Computed values

Crystal & System & Theory & Remark & Result \\
\hline
amorphous In-Ga oxide (In:Ga = 3:1) & O atom (bonded to 3 In; 3.07 Å from the defect) at an O vacancy with one H 3.7 Å away (charge -1; as H on metal; the missing O was bonded to 2 In and 1 Ga; the metals nearest to the vacant site are In at 2.0 Å, In at 2.0 Å, In at 3.4 Å, In at 3.4 Å and In at 3.5 Å) & r²SCAN & such values missed their lab check; a learned potential made the glass; metals trap two of the electrons, and in HSE06 such forms are almost never as stable as charge +1 & quadrupole coupling C_Q of ¹⁷O 5.43 MHz; field-gradient asymmetry η 0.10 \\
baddeleyite (O$_2$Zr) & Pd$_\text{Zr}$, charge +1, spin 1/2, about C1 symmetry, nucleus: Zr with 7 O at 2.05 to 2.36 Å, 2.36 Å from the atom with the most spin & HSE & a lower, rearranged state exists & net spin on the atom (in its Voronoi cell) -0.010 electrons; net s spin on the atom (in its PAW sphere) -0.002 electrons; net p spin on the atom (in its PAW sphere) -0.001 electrons; net d spin on the atom (in its PAW sphere) -0.007 electrons \\